At the BLYP level, a thin (001)-oriented layer of NiCu4 intermetallic (approximately 11 Å thick, {311} in cubic notation, with aluminum replacing the outermost copper) shows a work function of 3.8 eV.

At the PBE+D3(BJ) level, a 2D slab of PdNb2O3S3 (Cm) (1-layer-thick film) (remark: doubtful) shows a work function of 5.4 eV.